Calculated properties

## AlAs (space group F-43m, cubic), under uniaxial tension along [221], all other stress components relaxed
r2SCAN results
transverse strain along [1-10] at 1% tensile strain: -0.1 %
transverse strain along [1-10] at 2.5% tensile strain: -0.2 %
transverse strain along [1-10] at 5% tensile strain: -0.3 %
transverse strain along [1-10] at 7.5% tensile strain: -0.4 %
transverse strain along [1-10] at 10% tensile strain: -0.4 %
transverse strain along [1-10] at 12.5% tensile strain: -0.4 %

## monoclinic HfO2 (space group P21/c), Al on Hf's site next to Lu on Hf's site, charge -1, spin 1/2, about C1 symmetry, nucleus: Al with 6 O at 1.85 to 2.16 Å, part of the defect, 1.89 Å from the atom with the most spin
r2SCAN on HSE06 geometries results
remark: this charge is never the stable one
quadrupole coupling constant C_Q(²⁷Al): -3.32 MHz
atomic spin population (Voronoi partitioning): -0.005 electrons

## monoclinic O₂Zr (space group P2₁/c, monoclinic), Si_Zr–Y_Zr pair, in the q = -1 charge state
r2SCAN results
Bader charge of one O atom 4.3 Å from the defect center: -1.36 e
Bader charge of one Zr atom 4.6 Å from the defect center: 2.65 e
Bader charge of one Zr atom 4.7 Å from the defect center: 2.65 e

## Si(110), with one H on each top Si atom, etch step (*Si)(*SiH)2Si• + CH3Cl(g) → (*Si)(*SiH)2SiCl + CH3(g) (the dangling bond taking Cl from CH3Cl), 1.25 nm² cell
HSE06-D3(BJ)//r2SCAN+rVV10 with a ωB97M-V cluster correction results
remark: not checked against measurements
adsorption energy of the pre-reaction complex (negative if exothermic): -0.22 eV
reaction energy from separated reactants to separated products: -0.55 eV
reaction energy from separated reactants to adsorbed products: -0.66 eV
E_des of the gaseous product: 0.11 eV

## cubic diamond (C), N_C–O_C pair, charge 0, Cs symmetry, atom: the defect's O, with 2 C as neighbours
r2SCAN results
Einstein frequency along the stiffest axis (all other atoms fixed): 858 1/cm
Einstein wavenumber along the intermediate principal axis (all other atoms fixed): 755 1/cm
lowest vibrational wavenumber from the single-atom partial Hessian (all other atoms frozen): 530 1/cm

## reaction Al(N(CH3)2)* → Al* + N(CH3)2* on Al/Rh-terminated RhAl(110) precovered with 4.0 Cl per nm², in-plane cell area 1.01 nm²
optB88-vdW//rev-vdW-DF2 results
remark: this method puts whole depositions too far uphill; the layer rearranges into a higher form than its reference, and a lower one may exist; an adsorbed state may be short-lived
ΔE_r (each adsorbed species calculated separately): 1.27 eV

## an O vacancy near the interface of orthorhombic Hf0.5Zr0.5O2(100) on amorphous Al2O3, 2.3 Å into the amorphous Al2O3 from interface 1, total charge 0, reaction: the O vacancy + H2 → 2 H on its cations
HISS results
remark: one path at one site in one model; not checked against measurements
ΔE‡ (forward): 0.96 eV
E_a,rev: 2.26 eV
energy change of the reaction (products minus reactants): -1.30 eV

## amorphous indium gallium zinc oxide with an atomic ratio of In:Ga:Zn = 3:2:1, In atom (bonded to 5 O; to 6 O without the defect; 3.99 Å from the defect) at interstitial H (charge -1; as H on metal; nearest metals In at 1.8 Å, Zn at 2.1 Å, Ga at 2.7 Å, Zn at 3.1 Å and Ga at 3.5 Å)
r2SCAN results
remark: such values missed their lab check, which had only other elements; a learned potential made the glass; usually not the lowest form at this charge
¹¹⁵In quadrupolar coupling constant C_Q: 217 MHz
η (EFG): 0.38

## amorphous indium gallium zinc oxide with an atomic ratio of In:Ga:Zn = 2:3:1, O atom (bonded to 3 In at 2.05 to 2.13 Å), melt-quench model no. 5, without defects
r2SCAN results
remark: such values missed their lab check; a learned potential made the glass
¹⁷O quadrupolar coupling constant C_Q: 5.12 MHz
η (EFG): 0.31

## the gas-phase dissociative ionization e⁻ + HfCl3(SMe) → HfCl3 + SMe⁺ (rearranged) + 2 e⁻
ωB97M-V//ωB97X-D3(BJ) results
remark: not checked against measurements
thermochemical threshold at 0 K: 11.72 eV

## GaN(10-10) with one NH₂ on each top Ga and one H on each top N, after 2.0 NH₂ per nm² are replaced by F, surface area of 0.99 nm² per cell
r2SCAN+rVV10 results
mean Bader charge before modification of surface Ga bonded to 1 F of the added atoms: 1.69 e
q_Ga from Bader analysis, averaged over surface Ga with 1 bonded added F, after modification: 1.78 e
pre-modification average Ga–N back-bond distance (bonds that remain unbroken) at surface Ga sites that bind 1 added F: 1.954 Å
average length of the unbroken Ga–N back bonds after surface modification, for surface Ga atoms with 1 added F attached: 1.926 Å

## F-covered monoclinic HfO₂(-111), 18.3 F atoms/nm², reaction Hf(N2H4)* + 4 F* → Hf vacancy + HfF4(N2H4)(g) at a top Hf atom (originally bonded to 6 F; already out on the surface, 6.3 Å from its lattice site), surface: rebuilt, cell area: 1.31 nm²
rev-vdW-DF2//r2SCAN+rVV10 results
remark: not checked against measurements; the surface has many rebuilt forms, and lower ones may exist; the surface is metastable, as it has a lower form
E_des(etch product): 2.25 eV

## alpha-Al₂O₃ (space group R-3c, rhombohedral), Mg_Al–Mg_Al pair, charge +1, spin 3/2, about C1 symmetry, nucleus: O with 2 Al at 1.83 to 1.97 Å and 2 Mg at 1.99 to 2.28 Å, with the most spin, mean of 2 alike
HSE06 results
remark: the ground state is unsure
isotropic ¹⁷O HFCC: -14.2 MHz
axial component of the ¹⁷O hyperfine tensor, (A∥ − A_iso)/2: -36.4 MHz
¹⁷O quadrupole coupling constant: -12.5 MHz
quadrupole asymmetry parameter: 0.07
atomic spin population (Voronoi partitioning): 0.703 electrons
integrated s spin density inside the atomic PAW sphere: 0.011 electrons

## a-ZnSnO₃, reaction Zn-O + HCl → Zn-Cl + H-O of one molecule with one Zn-O bond, after reaction, typical Zn–O bond of 2.1 Å (attacked Zn: 6 O, leaving O: 3 Zn, 1 Sn at 89°, 107°, 148° to the bond)
r2SCAN+rVV10 results
remark: a learned potential made the glass; other bonds change too; the molecule falls apart with no barrier
Bader effective charge of the Zn being attacked: 1.32 e
Bader charge on the leaving O atom: -1.31 e
Bader charge of the molecule-derived Cl: -0.66 e
net atomic charge of the transferred H from Bader analysis: 0.67 e

## bare Rh(111), Cl atom (in ClGa; bonded to Ga) of reacted GaCl3 (split into ClGa (on Rh) and 2 × Cl (on Rh)), coverage 1.01 per nm²
r2SCAN+rVV10 results
remark: other products may be lower
d_Cl-Ga: 2.12 Å
height along the surface normal, measured from the adsorbate-free slab's topmost heavy atom: 4.0 Å

## β-Si₃N₄ (0001) surface without adsorbates, C atom (bonded to 2 H, N and C; C-N 1.50 Å, C-C 1.52 Å) of intact adsorbed Zr(NEtMe)4, coverage = 0.67/nm2
PBEsol ΔSCF on r2SCAN+rVV10 geometries results
remark: not checked against measurements; the surface is metastable, as it has a lower form; partly dissociated, with a bond stretched by over 18%
C 1s binding energy shift relative to the C bonded to 2 H, N and C in Zr(NEtMe)4 vapor: -0.15 eV

## Ga-site-doped GaAs (F-43m) with 3.4×10²⁰ Sc atoms per cm³ (1.56% of that sublattice), periodically doped with neutral impurities, r2SCAN cell parameters from before doping, excluding SOC
r2SCAN results
remark: not checked against measurements
number of free charge carriers in the host bands per impurity atom: 0.00

## hexagonal La₂O₃(0001) with no adsorbed species, ligand transfer O* + Hacac → O-H* + acac*, which hands acac to a top La atom (originally bonded to 6 O), surface area of 1.20 nm² per cell
ωB97M-V//r2SCAN+rVV10 results
remark: not checked against measurements
adsorption energy of the unreacted molecule (negative = exothermic): -1.18 eV
energy change from the separated reactants to the product: -1.98 eV

## bare Al(111) surface, band of the Ru-C stretch of CH2 bonded to C and Ru (mixed with the skeletal bend at C bonded to O and Ru; skeletal bend at Ru bonded to three Al and six C; the higher in wavenumber of 2 such; one mode per cell) at the reacting site after the step Ru(dmbd)(CO)3 → Ru(dmbd)(CO)2* + CO* (dmbd = 2,3-dimethylbutadiene), in-plane cell area of 1.1 nm²
r2SCAN+rVV10 results
remark: the product may have lower forms
average interatomic distance in the bonds that stretch: 2.203 Å
Cartesian force constant of the bonded pair projected onto the bond axis: 4.1 eV/Å²
band composition (share of the assigned motion): 30 %

## amorphous InGaZnO4 (cooled at 270 K/ps), H on metal at an O vacancy holding one H (charge -1; with two electrons trapped on metals)
r2SCAN results
remark: such values missed their lab check, which had only other elements; a learned potential made the glass; most sites may ionize in a larger cell; some sites aren't minima in HSE06; some sites include a lasting rearrangement of the glass; most sites are probably less stable than at charge +1
absolute ²H quadrupole coupling constant C_Q, averaged over 26 sites: 0.067 MHz
²H quadrupole coupling e²qQ/h (C_Q), smallest magnitude among 26 sites: 0.038 MHz
unsigned quadrupolar coupling C_Q of the ²H nucleus, greatest value among 26 sites: 0.100 MHz
²H C_Q magnitude std. dev. (1σ, 26 sites): 0.018 MHz
mean abs(C_Q) of ²H over 4 sites coordinated by 1 Ga and 1 Zn: 0.068 MHz

## amorphous Ga₂O₃, Ga atom (neighbours O at 1.85, 1.87 and 1.87 Å; nearest metal Ga at 2.66 Å; 1.19 Å from the defect) with the most spin in its sphere at an O vacancy with one H 3.0 Å away (charge 0; as H on metal; the missing O was bonded to 3 Ga; the metals nearest to the vacant site are Ga at 1.2 Å, Ga at 1.8 Å, Ga at 2.5 Å, Ga at 3.1 Å and Ga at 3.2 Å)
HSE06 on r2SCAN geometries results
remark: not checked against measurements; a learned potential made the glass; this method's Ga and In couplings were 30 to 70% too small in two measured radicals; the isotropic part lacks core polarization; this form is never the stable one in HSE06
isotropic hyperfine coupling a_iso of gallium-69: 2330 MHz
smallest-magnitude principal value of the ⁶⁹Ga hyperfine tensor: 2245 MHz
⁶⁹Ga hyperfine principal value (intermediate in magnitude): 2247 MHz
principal value of A(⁶⁹Ga) with the largest magnitude: 2497 MHz

## Ge(110) with a monolayer of H (one on each outermost Ge atom), etch step (*Ge)(*GeH)2GeH + HF(g) + H2O(g) → (*GeH)2GeHF + *GeH + H2O(g) (HF breaking the Ge-Ge back bond, with H2O as the proton's relay), simulation cell of 1.36 nm²
HSE06-D3(BJ)//r2SCAN+rVV10 results
remark: not checked against measurements
pre-reaction coadsorption energy of the two molecules (negative values indicate binding): -0.65 eV
reaction energy from separated reactants to separated products: 0.39 eV
reaction energy from separated reactants to adsorbed products: 0.33 eV
E_des of the gaseous product: 0.06 eV

## inverse spinel O₄SnZn₂ (space group P4₁22, tetragonal), point defect Mg_Sn
r2SCAN results
Bader charge on Mg for defect charge state q = 0: 1.75 e
Bader charge on Mg for defect charge state q = -1: 1.75 e
Bader charge on Mg for defect charge state q = -2: 1.75 e

## gaseous NbCl5(C2H4), name: pentachloro(ethylene)niobium
binary-encounter-Bethe (BEB) theory on G0W0 levels//ωB97X-D3(BJ) results
remark: not checked against measurements
maximum total electron-impact ionization cross section: 27.3 Å²
electron energy at which the ionization cross section peaks: 69 eV

## amorphous indium gallium zinc oxide with an atomic ratio of In:Ga:Zn = 4:2:3, O atom (bonded to 3 In and 1 Zn; 3.10 Å from the defect) at an O vacancy with one H 3.7 Å away (charge -1; as H on metal; the missing O was bonded to 1 In, 1 Ga and 2 Zn; the metals nearest to the vacant site are Zn at 1.6 Å, In at 2.0 Å, In at 2.2 Å, Zn at 2.3 Å and Ga at 3.0 Å)
LAK on r2SCAN geometries results
remark: such values missed their lab check; a learned potential made the glass; it may ionize in a larger cell; metals trap two of the electrons, and in HSE06 such forms are almost never as stable as charge +1
¹⁷O quadrupolar coupling constant C_Q: 2.59 MHz

## wurtzite BeO, B_Be–F_O pair, charge -2, C1 symmetry, atom: the defect's B, with 1 O and 4 Be as neighbours
r2SCAN results
single-atom spring constant k_max along the stiffest direction with all other atoms clamped: 31.9 eV/Å²
second-largest eigenvalue of the single-atom Hessian (all other atoms frozen): 20.6 eV/Å²
self-force constant along the softest principal axis with the rest of the lattice frozen: 11.2 eV/Å²

## amorphous indium gallium zinc oxide with an atomic ratio of In:Ga:Zn = 1:2:1, O atom (bonded to 1 Ga and 3 Zn; 3.65 Å from the defect) at interstitial H (charge -1; as H on metal; nearest metals Ga at 1.6 Å, In at 2.1 Å, Zn at 2.9 Å, Zn at 3.4 Å and Zn at 3.4 Å)
r2SCAN results
remark: such values missed their lab check; a learned potential made the glass; usually not the lowest form at this charge; includes a lasting rearrangement of the glass
¹⁷O quadrupolar coupling constant C_Q: 4.83 MHz
η (EFG): 0.56

## O₂Si (space group P4₁2₁2, tetragonal), cleavage on the (101) plane, α-cristobalite structure, cut between atomic planes 0.43 Å apart, with O outermost on both sides
r2SCAN+rVV10 on r2SCAN geometries results
remark: not checked against measurements; may depend on the slab's thickness; the slab may have begun to change phase, so it may depend on the thickness; the clean faces are a reconstruction, which may need heat to form
Griffith work of fracture after relaxation in a 1×1 in-plane cell (both fracture surfaces together): 1.903 J/m²

## 4H-SiC (space group P63mc), S on C's site next to a vacancy of Si, 4H polytype, charge -2, on the Si site with 4 C at 1.88 to 1.89 Å and the C site with 4 Si at 1.88 to 1.90 Å, atom: Si with 3 C at 1.84 to 1.87 Å and 1 S at 2.19 Å, 2.2 Å from the defect
r2SCAN results
ground-state Bader charge of Si: 2.67 e
Δq_Bader(Si) relative to the pristine bulk: -0.06 e

## Si on C's site near the interface of SiO2 on 4H-SiC(1-100), 2.1 Å into the 4H-SiC from interface 2, at a site bonded to 4 Si, Fermi level at the VBM of 4H-SiC, against Si and graphite
HSE06 results
remark: one site in one model; includes a wider rearrangement of the stack; its depth differs with its charge; not checked against measurements
ΔH_f (q = +3): 2.92 eV
ΔH_f (q = +2): 2.84 eV

## Sn_Ga near the a-Al₂O₃/a-InGa₃Zn₂O₈ interface, a-InGa₃Zn₂O₈ side, 1.1 Å from interface 1, site with 4 O nearest neighbors
HSE06 results
remark: one site in one model; shallow levels aren't counted
lowest-formation-energy charge state across the whole amorphous InGa₃Zn₂O₈ band gap: 1 e

## bare Ru(0001) surface, band of the symmetric C-H stretch of CH2 bonded to C and three Ru (one mode per cell) at the reacting site before the step Et* → CH2=CH2* + H* (earlier: Et is adsorbed alone), in-plane cell area of 1.0 nm²
PBEsol results
remark: not checked against measurements
integrated IR absorption intensity per cell, polarised along the surface normal: 3.6 km/mol